Calculated properties

Q: What does optB88-vdW//r²SCAN+rVV10 give for the reaction O-H* + Ir(MeCp)(chd) → O-Ir(chd)* + MeCpH (Ir(MeCp)(chd) = (1,3-cyclohexadiene)(methylcyclopentadienyl)iridium) on OH-terminated amorphous SiO$_2$ (4.1 OH nm⁻²) (slab cell with a surface area of 1.45 nm²) (remark: not checked against measurements; one patch of a glass that a learned potential made; the slab has a lower form)?
A: The energy of the adsorbed products relative to the separated reactants is -0.80 eV, the ΔE$_{rxn}$ (separated reactants → separated products) is 0.62 eV and the byproduct desorption energy, E$_{des}$ is 1.42 eV.

Q: What does ωB97M-V//r²SCAN+rVV10 give for the reaction O-H* + Hf(OiPr)4 → O-Hf(OiPr)3* + iPrOH (Hf(OiPr)4 = tetraisopropoxohafnium) at a full inhibitor layer of aniline (bound by aniline + OH* → C6H6N* + H2O; 4.2 per nm²) on OH-terminated amorphous HfO$_2$ (6.7 OH nm⁻²) (slab cell with a surface area of 1.19 nm²) (remark: not checked against measurements; a surface atom is drawn up, over an unknown barrier; one patch of a glass that a learned potential made)?
A: The energy of the adsorbed products relative to the separated reactants is -0.12 eV and the ΔE$_{rxn}$ (separated reactants → separated products) is 0.52 eV.

Task: estimate the rev-vdW-DF2//r²SCAN+rVV10 result for the reaction [C6H6N]* + AlCl3 → Cl* + [C6H6N]AlCl2 at a full inhibitor layer of aniline (bound by aniline → C6H6N* + ½ H2; 5.4 per nm²), less one molecule per cell, on bare (111) face of copper (slab cell with a surface area of 1.48 nm²) (remark: not checked against measurements).
Answer: ΔE$_{rxn}$ (separated reactants → separated products) -0.38 eV

Task: estimate the optB88-vdW//r²SCAN+rVV10 result for the reaction Y(MeCp)3 → C18H20Y* + H* (by C-H scission, on the surface's metal atoms; Y(MeCp)3 = tris(methylcyclopentadienyl)yttrium) on bare TiN(100) (1.16 nm² cell) (remark: not checked against measurements).
Answer: energy of the adsorbed products relative to the separated reactants -1.23 eV